Computed values

compound; system; functional; remark; result
bare Ru(0001); "reaction Hf(MeCp)2Me(OMe) → C14H19HfO* + H* (by C-H scission; Hf(MeCp)2Me(OMe) = methoxo(methyl)bis(methylcyclopentadienyl)hafnium) at a full inhibitor layer of (dimethylamino)trimethylsilane (bound by SiMe3(NMe2) → SiC5H14N* + ½ H2; 1.9 per nm²), 1.57 nm² cell, gas at 10 Pa"; transition-state theory on r²SCAN+rVV10; "not checked against measurements; an unconfirmed saddle; assumes that the H is carried off; the inhibitors move aside, over an unknown barrier; with estimated vibrations"; "log₁₀ of the net reaction rate per surface site (s⁻¹) at 150 °C, side reactions ignored -2.2; log₁₀ of the net reaction rate per surface site (s⁻¹) at 250 °C, side reactions ignored -2.7; log₁₀ of the net reaction rate per surface site (s⁻¹) at 350 °C, side reactions ignored -2.9"
amorphous HfO2 surface with an OH density of 6.7 nm⁻²; "reaction [C6H5N]H* + Hf(OtBu)4 → [C6H5N]Hf(OtBu)3* + tBuOH (Hf(OtBu)4 = tetrakis(tert-butoxo)hafnium) at a full inhibitor layer of aniline (bound by aniline + OH* → C6H6N* + H2O; 4.2 per nm²), 1.19 nm² cell, gas at 10 Pa"; transition-state theory on r²SCAN+rVV10; "not checked against measurements; crowded by its periodic images; from a constrained structure, not a true saddle; one patch of a glass that a learned potential made; the products lie above the transition state; with estimated vibrations"; "log₁₀ of the net reaction rate per surface site (s⁻¹) at 150 °C, side reactions ignored -30.6; log₁₀ of the net reaction rate per surface site (s⁻¹) at 250 °C, side reactions ignored -26.3; log₁₀ of the net reaction rate per surface site (s⁻¹) at 350 °C, side reactions ignored -23.4"
clean TiN(100); "reaction Ru(dmbd)(CO)3 → Ru(dmbd)(CO)2* + CO* (Ru(dmbd)(CO)3 = tricarbonyl(2,3-dimethylbutadiene)ruthenium) at a full inhibitor layer of ethanol (bound by EtOH → C2H5O* + ½ H2; 6.7 per nm²), 1.78 nm² cell, gas at 10 Pa"; transition-state theory on rev-vdW-DF2//r²SCAN+rVV10; "not checked against measurements; an unconfirmed saddle; the product can fall back, so it assumes a further step that takes 1 s; with estimated vibrations"; "log₁₀ of the net reaction rate per surface site (s⁻¹) at 150 °C, side reactions ignored -29.5; log₁₀ of the net reaction rate per surface site (s⁻¹) at 250 °C, side reactions ignored -27.0; log₁₀ of the net reaction rate per surface site (s⁻¹) at 350 °C, side reactions ignored -25.3"
amorphous TiO2 surface with an OH density of 4.1 nm⁻²; "reaction O-H* + Ru(EtCp)2 → O-Ru(EtCp)* + EtCpH (Ru(EtCp)2 = bis(ethylcyclopentadienyl)ruthenium) at a full inhibitor layer of acetic acid (bound by AcOH + OH* → C2H3O2* + H2O; 4.1 per nm²), less one molecule per cell,, 1.46 nm² cell, gas at 10 Pa"; transition-state theory on optB88-vdW//r²SCAN+rVV10; "not checked against measurements; an unconfirmed saddle; one patch of a glass that a learned potential made; the separated products may be too high; with estimated vibrations"; "log₁₀ of the net reaction rate per surface site (s⁻¹) at 150 °C, side reactions ignored -12.1; log₁₀ of the net reaction rate per surface site (s⁻¹) at 250 °C, side reactions ignored -9.6; log₁₀ of the net reaction rate per surface site (s⁻¹) at 350 °C, side reactions ignored -8.3"
clean W(110); "reaction Hf(NMe2)4 → C8H23HfN4* + H* (by C-H scission; Hf(NMe2)4 = tetrakis(dimethylamido)hafnium) at a full inhibitor layer of trimethylamine (bound by NMe3 → C3H8N* + ½ H2; 3.4 per nm²), 1.48 nm² cell, gas at 10 Pa"; transition-state theory on optB88-vdW//r²SCAN+rVV10; "not checked against measurements; an unconfirmed saddle; assumes that the H is carried off; the inhibitors move aside, over an unknown barrier; with estimated vibrations"; "log₁₀ of the net reaction rate per surface site (s⁻¹) at 150 °C, side reactions ignored -8.6; log₁₀ of the net reaction rate per surface site (s⁻¹) at 250 °C, side reactions ignored -8.2; log₁₀ of the net reaction rate per surface site (s⁻¹) at 350 °C, side reactions ignored -8.0"
amorphous Si3N4 with 4.3 NH2 and 4.3 NH per nm², carrying the product of N-H* + Ru(C6H6)(chd) → N-Ru(C6H6)(chd·H)*; reaction Ru(C6H6)(chd·H)* + H2 → RuH(C6H6)(chd·H)* + H* (with that H on an atom that held the fragment), 1.16 nm² cell, gas at 10 Pa; transition-state theory on HSE06-D3(BJ)//r²SCAN+rVV10; "not checked against measurements; a lower path may exist; its edge-sharing tetrahedra may be unusually reactive; one patch of a glass that a learned potential made; the precursor's own reaction is doubtful; the product can fall back, so it assumes a further step that takes 1 s; the slab has a lower form; with estimated vibrations"; "log₁₀ of the net reaction rate per surface site (s⁻¹) at 150 °C, side reactions ignored -4.8; log₁₀ of the net reaction rate per surface site (s⁻¹) at 250 °C, side reactions ignored -5.9; log₁₀ of the net reaction rate per surface site (s⁻¹) at 350 °C, side reactions ignored -6.7; log₁₀ of the net reaction rate per surface site (s⁻¹) at 450 °C, side reactions ignored -7.3"
surface product of Ru(CpEt)2 + O-H* → O-Ru(CpEt)* + HCpEt on a-Al2O3 with 7.2 OH sites per square nanometer; reaction Ru(EtCp)* + H2 → RuH(EtCp)* + H* (with that H on an atom that held the fragment), 1.11 nm² cell, gas at 10 Pa; transition-state theory on HSE06-D3(BJ)//r²SCAN+rVV10; "not checked against measurements; one patch of a glass that a learned potential made; the adsorbed molecule has a nearly broken bond; the product can fall back, so it assumes a further step that takes 1 s; the slab has a lower form"; "log₁₀ of the net reaction rate per surface site (s⁻¹) at 150 °C, side reactions ignored -12.5; log₁₀ of the net reaction rate per surface site (s⁻¹) at 250 °C, side reactions ignored -12.1; log₁₀ of the net reaction rate per surface site (s⁻¹) at 350 °C, side reactions ignored -11.9; log₁₀ of the net reaction rate per surface site (s⁻¹) at 450 °C, side reactions ignored -11.7"
amorphous SiO2 with 4.1 OH per nm²; "reaction O-H* + Ta(NMe2)5 → O-Ta(NMe2)4* + HNMe2 (Ta(NMe2)5 = pentakis(dimethylamido)tantalum) at a full inhibitor layer of bis(dimethylamino)dimethylsilane (bound by SiMe2(NMe2)2 + H* → SiC4H12N* + C2H7N; 2.1 per nm²), 1.45 nm² cell, gas at 10 Pa"; transition-state theory on r²SCAN+rVV10; "not checked against measurements; an unconfirmed saddle; one patch of a glass that a learned potential made; the slab has a lower form; with estimated vibrations"; "log₁₀ of the net reaction rate per surface site (s⁻¹) at 150 °C, side reactions ignored -11.9; log₁₀ of the net reaction rate per surface site (s⁻¹) at 250 °C, side reactions ignored -10.7; log₁₀ of the net reaction rate per surface site (s⁻¹) at 350 °C, side reactions ignored -9.9"